Calculated properties

ordered Ga0.5Al0.5Sb in P-4m2, point defect B(i), alloy with ordered site occupancies
functional: r2SCAN+rVV10
remark: the guest may have taken a host atom's site
boron Bader net charge at a total defect charge of +1: -0.33 e